Computed values

| crystal | space group | functional | distance to the next valence band of its spin [eV] |
|---|---|---|---|
| AgZnF6 | R-3 | r2SCAN meta-GGA | 0.76 |
| Ac2ZnRhO6 | P21/c | r2SCAN meta-GGA | 0.00 |